| Formula | Symmetry | Case | Method | Result |
|---|---|---|---|---|
| 18R-zinc sulfide | R3m, No. 160 | - | r2SCAN meta-GGA | median energy of optical transitions 6.833 eV |
| PtNi2Ge4 | R-3m | -1.2% biaxial strain in the (0001) plane | DFT-LDA | calculated band gap 0.00 eV |